Calculated properties

Task: estimate the r²SCAN+rVV10 result for a C atom (in C5H7O2; bonded to 3 H and C; one of 2 alike) of reacted acetylacetone (enol) (split into C5H7O2 (on In) and H (on O)) on fluorinated bixbyite In2O3(111) with a bridging fluorine density of 3.4 × 10¹⁴ cm⁻² (θ = 0.56 nm⁻²) (remark: other products may be lower).
Answer: shortest C-H bond distance 1.09 Å, maximum bond distance r_max(C–H) 1.10 Å, carbon–carbon bond length 1.50 Å and height h above the top non-H atom of the adsorbate-free slab 1.9 Å